Computed values

initially bare 4H-SiC(11-20), after adsorbing 7.5 S per nm², 1.07 nm² cell by r2SCAN+rVV10 (remark: from a provisional projection) → mean ICOHP of the intact Si–C back bonds before modification, for surface Si bonded to 1 S of the added atoms -8.54 eV, average Si-C back-bond ICOHP after surface modification (unbroken bonds, surface Si with 1 added S) -6.53 eV